formula, symmetry, functional, remark, magnetic moment [Bohr magnetons per atom], experimental value
BaSi3O4, P-62c, r2SCAN meta-GGA, -, 0.00, -
La2O2Se, P-3m1, r2SCAN meta-GGA, -, 0.00, -
BeIn16Ge7Te32, "I-4, no. 82", GGA-PBEsol, -, 0.00, -
LaY, "P6_3/mmc, no. 194", r2SCAN meta-GGA, -, 0.00, -
ordered Mg0.5Hg0.5SiAs2, "I-4, no. 82", HSEsol, -, 0.00, -
Cs12Pb11GeBr24Cl12, "P1, no. 1", r2SCAN meta-GGA, -, 0.00, -
In24TaV7O56, "Fmm2, no. 42", r2SCAN meta-GGA, -, 0.00, -
Pb2WO5, "C2/m, no. 12", HSE06 hybrid DFT, -, 0.00, -
RuAsS, P21, r2SCAN+rVV10, -, 0.00, -
Th2Re2Si2C, C2/m, r2SCAN meta-GGA, -, 0.00, -
Mg32BC15, "Im-3m, no. 229", r2SCANh, -, 0.00, -
La3SnN2, "P6_3/mmc, no. 194", r2SCAN meta-GGA, -, 0.00, -
Zr6CN, "P-31c, no. 163", DFT-LDA, -, 0.00, -
V8Co, "I4/mmm, no. 139", r2SCAN meta-GGA, -, 0.05, -
Mn3Co4Ga, Imm2, r2SCAN meta-GGA, -, 1.25, -
LaInO3 (lanthanum indate), "Ibca, no. 73", r2SCAN+rVV10, -, 0.00, -
Ca2Mg2Zn15, "R-3m, no. 166", r2SCAN meta-GGA, -, 0.00, -
Ba24MnZr5O36, "P-3, no. 147", r2SCAN meta-GGA, the magnetic order is undecided, 0.05, -
Ni9InSb2, Cmcm, r2SCAN meta-GGA, -, 0.00, -
Mg2GaSbN4, "Pc, no. 7", HSE06 hybrid DFT, -, 0.00, -
Sc3Au2In3, P-62m, r2SCAN meta-GGA, -, 0.00, -
MnNi4, Cmmm, revTPSS, -, 1.16, "Ni0.8Mn0.2 (alloy): saturation moment per atom = 0.43 μB (96 K, at elevated temperature, not extrapolated to 0 K, magnetization)"
tetragonal barium peroxide, -, HSE06 hybrid DFT, -, 0.00, -
ordered CdSiAs0.5P1.5, "C2, no. 5", r2SCANh, -, 0.00, -